Computed values

melt-quenched amorphous cobalt-gallium-boron-carbon (56 at.% Co, 14 at.% Ga, 22 at.% B and 8 at.% C) was studied in r2SCAN meta-GGA (remark: a learned potential made the glass), where its density equals 7.903 g/cm³, its mean coordination equals 11.2, its mean bond length equals 2.366 Å and its formation energy equals 0.0606 eV/atom.
Within r2SCAN meta-GGA, amorphous Si73B27 oxynitride with 35% N (remark: a learned potential made the glass) is found to have a static dielectric constant of 4.76.